| formula | space group | theory | result |
|---|---|---|---|
| CoLi$_{4}$O$_{6}$Po | C2 | HSE06 hybrid DFT | calculated band gap E$_{g}$ 1.92 eV |
| NPt$_{2}$Y$_{6}$ | P2$_{1}$/c | r2SCAN meta-GGA | average atomic basin volume of yttrium from Bader analysis 18.9 Å^3; average atomic basin volume of platinum from Bader analysis 41.3 Å^3; average atomic basin volume of nitrogen from Bader analysis 16.3 Å^3 |
| C$_{9}$H$_{10}$ClNO$_{3}$ | Cc | r²SCAN+rVV10 | band gap pressure coefficient -105 meV/GPa; calculated volumetric deformation potential of the energy gap 1.72 eV; calculated dE_g^dir/d ln V 1.40 eV; B 16.5 GPa |
| BaCuInS$_{3}$ | Cmcm | r2SCAN meta-GGA | elastic constant C$_{44}$ 16.5 GPa; elastic constant C$_{55}$ 23.0 GPa; elastic constant C$_{66}$ 30.6 GPa |
| MnNb$_{2}$Rh$_{3}$ | Cmmm | r2SCAN meta-GGA | unscreened free-carrier plasma energy ħω_p 4.85 eV; minimum unscreened ħω_p over polarizations 4.29 eV; lowest plasmon excitation energy 22.57 eV; solar absorptance at zero transmittance 38 %; visible light transmittance of a 10 nm film 12 %; bandwidth of hyperbolic dispersion 0.00 eV |
| MoTa$_{5}$W$_{6}$ | Immm | r2SCAN meta-GGA | mean net atomic charge of Ta from Bader analysis 0.70 e; mean net atomic charge of W from Bader analysis -0.59 e; mean net atomic charge of Mo from Bader analysis 0.06 e |
| C$_{2}$Hf$_{3}$NbSn$_{2}$ | P3m1 | r2SCAN meta-GGA | Sn 5p-band center vs. E$_{F}$ (occupied states) -3.50 eV; C 2p PDOS per atom integrated over occupied states 3.3; C 2p-band center vs. E$_{F}$ (occupied states) -4.11 eV |
| NiSi$_{3}$Y$_{3}$ | Imm2 | r2SCAN meta-GGA | average atomic basin volume of yttrium from Bader analysis 16.4 Å^3; average atomic basin volume of nickel from Bader analysis 18.3 Å^3; average atomic basin volume of silicon from Bader analysis 25.0 Å^3 |
| Ba$_{3}$Ga$_{4}$In$_{2}$ | P3m1 | r2SCAN meta-GGA | density of states at the Fermi energy 0.39 per eV per atom |
| HfIrAu | I4mm | r2SCAN meta-GGA | mean net atomic charge of Hf from Bader analysis 1.87 e; mean net atomic charge of Ir from Bader analysis -1.09 e; mean net atomic charge of Au from Bader analysis -0.78 e |
| MgIr4Ga3 | R-3m | r2SCAN meta-GGA | optical dielectric constant (real part, 633 nm) 2.6; imaginary part of the dielectric function at 633 nm 16 |
| As$_{2}$GaNi$_{8}$ | Immm | r2SCAN meta-GGA | nearest-neighbour Ni–As distance 2.36 Å; nearest-neighbour Ni–Ga distance 2.44 Å |
| AlGa$_{3}$Ir$_{2}$Sc$_{2}$ | Cm | r2SCAN meta-GGA | free-carrier plasma frequency 4.46 eV; RMS Fermi velocity 4.81 ×10⁵ m/s; product of electrical resistivity ρ and carrier mean free path λ 12.7 ×10⁻¹⁶ Ω m²; minimum plasma frequency 4.05 eV; largest intraband plasma frequency 5.05 eV; ρλ product along the best axis 10.4 ×10⁻¹⁶ Ω m² |
| Cl$_{2}$Mn$_{2}$O$_{5}$Sr$_{3}$ | I4/mmm | r²SCAN+U | EFG tensor eigenvalue V$_{zz}$ for Mn 3.98 ×10²¹ V/m²; asymmetry parameter of the electric field gradient at Mn 0.00; Mn quadrupolar coupling magnitude 31.7 MHz; Mn NQR frequency ν$_{NQR}$ (highest line) 9.52 MHz; EFG tensor eigenvalue V$_{zz}$ for Cl 1.36 ×10²¹ V/m²; asymmetry parameter of the electric field gradient at Cl 0.00 |
| Bi$_{2}$S$_{9}$Y$_{4}$ | P-3c1 | r²SCAN+rVV10 | nearest-neighbour Y–S distance 2.69 Å; nearest-neighbour Bi–S distance 2.78 Å |
| Mg$_{2}$PdRh$_{2}$Sc$_{5}$ | P4/mbm | r2SCAN meta-GGA | E$_{f}$ -0.59 eV per atom |